First-principles data

With DFT-PBE, we obtain for SnGe2O6 (C2) (remark: doubtful) a harmonic average of the effective mass of holes over crystal directions of 5.012 m_0. Calculations on TiSi3O8 (#21) with GLLB-SC (remark: doubtful) yield a harmonic average of the effective mass of holes over crystal directions of 2.550 m_0. With GLLB-SC, we obtain for Li4TiO4 (lithium orthotitanate) (#63) (-0.5% strain applied along the [001] axis) (remark: doubtful) a harmonic average of the effective mass of holes over crystal directions of 2.486 m_0. Calculations on CdS (P63mc) (+1.2% shear strain between [11-20] and [1-100]) with DFT-PBE yield a harmonic average of the effective mass of holes over crystal directions of 0.339 m_0, a strain energy of 0.205 meV per atom and a shear stress τ of 0.212 GPa. Measurements on unstrained CdS (wurtzite, zincblende) find a hole mass of 0.8 m_e (300 K). Calculations on GeBi2Sb2S7 (P3m1) with vdW-DF-cx yield a harmonic average of the effective mass of holes over crystal directions of 0.385 m_0. Calculations on Cd2SnGeO6 (#146) with DFT-PBEsol yield a harmonic average of the effective mass of holes over crystal directions of 1.998 m_0. With PBEsol+D3, we obtain for CsPb2I5 (#140) a harmonic average of the effective mass of holes over crystal directions of 0.862 m_0. With PBE+D3(BJ), we obtain for an atomically thin sheet of Sb2SeTe2 a harmonic average of the effective mass of holes over crystal directions of 0.234 m_0. With GLLB-SC, we obtain for AgGaSeTe (#9) a harmonic average of the effective mass of holes over crystal directions of 0.163 m_0. With rev-vdW-DF2, we obtain for In6Se5S (#8) (remark: doubtful: the gap is so narrow that the bands may be inverted) a harmonic average of the effective mass of holes over crystal directions of 0.077 m_0. Calculations on Cd5Se4Te (#119) with PBEsol+D3(BJ) yield a harmonic average of the effective mass of holes over crystal directions of 0.137 m_0. Calculations on SnSiO4 (#5) (ε_biax = +2.4% in the (010) plane) with PBE+D3(BJ) yield a harmonic average of the effective mass of holes over crystal directions of 4.375 m_0 and a half-trace of the in-plane stress tensor (compression negative) of 1.431 GPa. Calculations on K4SnS4 (#215) (+1.5% biaxial (001) strain at constant perpendicular cell length) with PBEsol+D3(BJ) (remark: doubtful) yield a harmonic average of the effective mass of holes over crystal directions of 5.694 m_0. With DFT-PBEsol, we obtain for InGa2P3 (#119) a harmonic average of the effective mass of holes over crystal directions of 0.180 m_0. With DFT-PBE, we obtain for SrH4As2O8 (#2) (remark: doubtful) a harmonic average of the effective mass of holes over crystal directions of 8.117 m_0. Calculations on an atomically thin sheet of Sn2SeTe with DFT-PBEsol yield a harmonic average of the effective mass of holes over crystal directions of 0.065 m_0. Calculations on Ag5Cl3I2 (Immm) (+3% biaxial strain in the (001) plane, other dimensions held) with DFT-PBEsol (remark: doubtful) yield a harmonic average of the effective mass of holes over crystal directions of 0.583 m_0 and a strain energy of 12.95 meV per atom. Calculations on Bi2IBr (#8) with PBE+D3(BJ) yield a harmonic average of the effective mass of holes over crystal directions of 0.514 m_0. With DFT (LDA), we obtain for HfNb2GeO8 (#8) (remark: doubtful) a harmonic average of the effective mass of holes over crystal directions of 2.824 m_0. With optB88-vdW, we obtain for SiO2 (Pna21) (+1.5% shear strain between [100] and [010]) (remark: doubtful) a harmonic average of the effective mass of holes over crystal directions of 2.342 m_0. Calculations on defect chalcopyrite cadmium gallium telluride with DFT (r2SCAN) yield a harmonic average of the effective mass of holes over crystal directions of 0.263 m_0. With DFT-PBEsol, we obtain for Ge2N2O (Cmc21) a harmonic average of the effective mass of holes over crystal directions of 1.469 m_0. Calculations on CrI2 (chromium(II) iodide) (#4) (ε_biax = +3% in the (010) plane) with SCAN (remark: doubtful) yield a harmonic average of the effective mass of holes over crystal directions of 2.168 m_0. With DFT-PBE, we obtain for TaNb2VO10 (P-4) (remark: doubtful) a harmonic average of the effective mass of holes over crystal directions of 1.725 m_0. Calculations on Cs3TaNb2O9 (#8) (in the Rb3TaNb2O9 lattice) with DFT-PBEsol (remark: doubtful) yield a harmonic average of the effective mass of holes over crystal directions of 1.287 m_0. With DFT (LDA), we obtain for half-Heusler hafnium nickel tin a harmonic average of the effective mass of holes over crystal directions of 0.543 m_0. Calculations on Mg2TiGeO6 (#146) (under 20 GPa) with DFT (r2SCAN) yield a harmonic average of the effective mass of holes over crystal directions of 1.556 m_0. Calculations on CdZnAl4O8 (#216) with DFT-PBEsol (remark: doubtful) yield a harmonic average of the effective mass of holes over crystal directions of 0.889 m_0. Calculations on YLuAl2O6 (#164) with DFT-PBE yield a harmonic average of the effective mass of holes over crystal directions of 1.198 m_0. Calculations on CuAu-ordered InGaP2 (P-4m2) with DFT-PBEsol yield a harmonic average of the effective mass of holes over crystal directions of 0.161 m_0, a Hill shear modulus of 40.49 GPa, an isotropic Young's modulus in the Voigt–Reuss–Hill (VRH) scheme of 102.9 GPa, a C11 of 136.0 GPa and a C12 of 30.10 GPa. With r2SCAN+rVV10, we obtain for Zn2GaAl3O8 (#8) (remark: doubtful) a harmonic average of the effective mass of holes over crystal directions of 1.882 m_0. With DFT-PBE, we obtain for Li2Bi2Se3S (#44) a harmonic average of the effective mass of holes over crystal directions of 0.142 m_0.